When the vanadium aluminum germanide V8AlGe2 (C2/m, #12) is calculated with PBEsol, the minimum atomic pair distance r_min is 2.447 Å.
When intermetallic Ca2Pd2Au3 (C2/m, #12) is calculated with r2SCAN, the minimum atomic pair distance r_min is 2.710 Å.
When MgCdZn2Se4 (Cm) is calculated with HSE06, the minimum atomic pair distance r_min is 2.466 Å.
We ran HSE06 on Hg2Zn3S4Se (Cm, #8) and found that its minimum atomic pair distance r_min is 2.328 Å.
When Mg4NiO5 (C2/m) is calculated with r2SCAN, the minimum atomic pair distance r_min is 2.079 Å.
We ran r2SCAN on TiMo8 (C2/m) and found that its minimum atomic pair distance r_min is 2.705 Å.
When the barium strontium oxide BaSr4O5 (C2/m, #12) is calculated with HSE06, the minimum atomic pair distance r_min is 2.520 Å.
We ran r2SCAN on Y6C2NTe3 (C2/m, #12) and found that its minimum atomic pair distance r_min is 2.561 Å.
We ran r2SCAN on Ga3NPSb (Cm, #8) and found that its minimum atomic pair distance r_min is 1.957 Å.
When intermetallic Ti2Pd5 (C2/c, #15) is calculated with r2SCAN, the minimum atomic pair distance r_min is 2.605 Å.
We ran HSE06 on Na2CN2 (C2/m) and found that its minimum atomic pair distance r_min is 1.229 Å.
We ran HSE06 on Ba2CuP2O8 (C2/m, #12) (remark: not the ground state) and found that its minimum atomic pair distance r_min is 1.515 Å.